First-principles data

Task: estimate the HSE result for Lu substituting for Y in Y2CoIn8 (space group Cmmm) (1 in 6).
Answer: substitutional energy 0.4 eV

Task: estimate the GGA-PBEsol result for Sn_{Sb} in trigonal Ag2SrBaSb2 (space group P-3m1) (1 in every 8 substituted).
Answer: substitutional energy 0.9 eV

Task: estimate the GGA-PBEsol result for Ga substituting for Sn in Hf2SnGeO8 (space group Cmm2) (1 in 4).
Answer: substitutional energy 1.4 eV

Task: estimate the HSE result for Co_{Cu} in stannite copper zinc germanium selenide (1 in every 8 substituted) (remark: doubtful: it includes the strain energy of another functional's geometry).
Answer: substitutional energy 0.2 eV

Task: estimate the optPBE-vdW result for Ge substituting for Cu (site 2 of 2) in Cu3AsSe4 (space group I-42m) (1 in 12).
Answer: substitutional energy 0.5 eV

Task: estimate the r2SCAN+SOC result for N_{C} in tetragonal Sc4CSn2 (space group I4/mmm) (1 in every 5 substituted) (remark: doubtful: it includes the strain energy of another functional's geometry).
Answer: substitutional energy -2.0 eV

Q: What does r²SCAN give for Zn substituting for Cu in Rh2CuAl (space group Fm-3m) (1 in 8)?
A: The substitutional energy is -1.2 eV.

Task: estimate the WC result for Si_{P} in trigonal CrLaP2O8 (space group P-3) (1 in every 6 substituted) (remark: doubtful: it includes the strain energy of another functional's geometry).
Answer: substitutional energy 0.0 eV

Task: estimate the HSE result for Te_{Ag} in orthorhombic AgC2N3 (silver dicyanamide) (space group Pnma) (1 in every 8 substituted) (remark: doubtful: it includes the strain energy of another functional's geometry).
Answer: substitutional energy 1.6 eV

Task: estimate the r2SCAN+rVV10 result for Bi_{In} in fluorite-type In2Au (1 in every 16 substituted) (remark: doubtful).
Answer: substitutional energy 0.7 eV

Task: estimate the GGA-PBEsol result for Ru_{Cr} in cubic Ir3Cr (space group Pm-3m) (1 in every 8 substituted) (remark: doubtful).
Answer: substitutional energy 0.9 eV

Q: What does GGA-PBEsol give for Sn_{In} (site 3 of 3) in tetragonal GaIn7As8 (space group I-4m2) (1 in every 14 substituted)?
A: The substitutional energy is 0.7 eV.

Q: What does GGA-PBEsol give for Mn_{Pt} in cubic In7Pt3 (space group Im-3m) (1 in every 12 substituted)?
A: The substitutional energy is 2.3 eV.

Task: estimate the rVV10 result for Sb substituting for Se (site 4 of 4) in Zr3S2Se4 (space group P3m1) (1 in 16).
Answer: substitutional energy 2.3 eV

Task: estimate the HSE result for Li_{Ag} (site 2 of 5) in trigonal Sn3Ag5Pd4 (space group P3m1) (1 in every 20 substituted).
Answer: substitutional energy -0.7 eV

Q: What does DFT-LDA give for P_{Ge} (site 2 of 6) in trigonal PbSi5Ge6 (space group P3m1) (1 in every 18 substituted) (remark: doubtful: it includes the strain energy of another functional's geometry)?
A: The substitutional energy is -0.1 eV.